Calculated properties

When the gas-phase reaction Sr(Me-amd)2 → Sr(Me-amd) + Me-amd (Me-amd: N,N'-dimethylacetamidinato) is calculated with ωB97M(2)//PBE0-D3(BJ) (remark: not checked against measurements), the bond dissociation enthalpy (BDE) at 298 K is 392.3 kJ mol⁻¹. We ran r2SCAN + Landauer transport on the C11b WSi2(110) / one sheet of graphene / C11b WSi2(110) junction (listed from the bottom up, matched at 4:13:4 surface cells, strained by up to 1.2%, each crystal's close-packed rows turned from the last one's by 16° then 16°, taking the sheet's zigzag rows) (remark: this method missed its lab check on sharp joins of pure metals; an idealized interface; sensitive to the cell, as the crystal has few channels; a lower structure may exist) and found that its RA product is 31.0 fΩ m², its ⟨R⟩, average electron reflection probability is 80.5 % and its area-normalized Landauer conductance is 0.02600 ×10¹⁵ S/m². We ran ωB97X-D3(BJ) on gaseous ScOF⁻ (doublet, anion of: fluorooxoscandium) and found that its Sc partial atomic charge (Hirshfeld) is 0.09 e, its O partial atomic charge (Hirshfeld) is -0.66 e, its F partial atomic charge (Hirshfeld) is -0.42 e, its net Hirshfeld spin population at the Sc site is 0.99, its net Hirshfeld spin population at the O site is 0.00 and its net Hirshfeld spin population at the F site is 0.01. When the gas-phase reaction C6H5NH2 + SiF(OSiH3)3 → HF + Si(OSiH3)3(NHC6H5) (second reactant: a molecular model of a fluoride; surface modeled: silica) is calculated with r2SCAN-D4//ωB97X-D3(BJ) (remark: not checked against measurements), the Δ<sub>r</sub>H(298 K) is 78.4 kJ mol⁻¹.